Computed values

crystal, space group, system, functional, remark, result
Zr₅Sc₄, No. 191, -, "r²SCAN, from the Fermi surface", -, mean plasma frequency 2.17 eV
Mg₂Na₂N, No. 166, -, r²SCAN with the coupling to phonons, -, Sommerfeld coefficient γ in r2SCAN 4.14 mJ/(mol K²)
Cu₂AgNaO₄, No. 2, -, r²SCAN+U, -, volume 11.4 Å³/atom
STO, No. 46, -, r2SCAN, -, net moment 0.00 μB/atom
U₃Ba₂O₁₁, No. 8, -, r²SCAN+U, -, net moment 0.00 μB/atom
BeCN₂, No. 122, -, r²SCANh, -, energy of formation -0.53 eV/atom
ordered CdSe₀.₇₅S₀.₂₅, No. 31, temperature: 300, r2SCAN, -, lattice thermal conductivity along c at 300 K by the Boltzmann equation in r2SCAN 6.58 W/(m K)
Hf₂B₃, No. 63, -, "r²SCAN+rVV10, from the Fermi surface", -, mean plasma frequency 4.31 eV
GaZn₂O₂N, No. 186, -, HSE06, -, volume 11.7 Å³/atom
VGa₃O₇, No. 160, -, Boltzmann equation in r²SCAN, -, "share of the lattice thermal conductivity that is tunnelling between modes at 300 K by the Boltzmann equation in r2SCAN 11.28 %; ratio of the best direction's lattice thermal conductivity to the worst's at 300 K by the Boltzmann equation in r2SCAN 1.08; lattice thermal conductivity in its worst direction at 300 K by the Boltzmann equation in r2SCAN 3.92 W/(m K); mean width of the phonons, as a share of their frequency, at 300 K by the Boltzmann equation in r2SCAN 3.89 %; mean lattice thermal conductivity in r2SCAN at 300 K 4.14 W/(m K)"
antimonselite (antimony triselenide), -, "temperature: 600, bands: hse06, carriers: electrons, doping: 19", "strained cells' levels (r²SCAN, without spin-orbit coupling)", -, electrons' deformation potential 2.6 eV
Ir₃B₂, No. 167, -, r2SCAN, -, shear modulus 77 GPa; Young's modulus 212 GPa
cubic YOF, F-43m, -, r2SCAN, -, net moment 0.00 μB/atom
ordered CsRbAgIn₂.₅Ga₀.₅Te₆, No. 15, -, HSE06, -, computed band gap 1.91 eV
Cr₇Rb₆Te₁₀, No. 12, temperature: 300, "Boltzmann equation in PET-OMat, on a structure that the potential relaxed and DFT didn't", -, "mean width of the phonons, as a share of their frequency, at 300 K by the Boltzmann equation in a learned potential 10.55 %"
NbFeSb, F-43m, -, r2SCAN, -, lattice thermal conductivity in its best direction at 300 K by the Boltzmann equation in r2SCAN 30.50 W/(m K)
CdBi₂Se₂S₂, No. 166, -, r²SCAN+D4, -, computed band gap 0.98 eV
RhScTe, No. 216, -, HSE06, -, volume 20.4 Å³/atom
Ta₃Si₂, No. 127, -, r²SCAN+rVV10, -, bulk modulus 228 GPa
KSrNbWO6, Pmmm, -, optB86b-vdW, -, net moment 0.00 μB/atom
CaMgO₄, No. 14, -, r²SCAN+rVV10, -, density 3.25 g/cm³; energy above competing phases 110 meV/atom; cohesive energy 4.58 eV/atom
YCa₄AsS₄, No. 71, (001) face, r²SCAN+rVV10, -, surface energy 0.70 J/m2
Cd₂PCl, No. 122, (101) face, r2SCAN, perhaps lowered by a distortion, surface energy 0.40 J/m2
LiThRh2, P4/mmm, -, PBEsol, -, net moment 0.00 μB/atom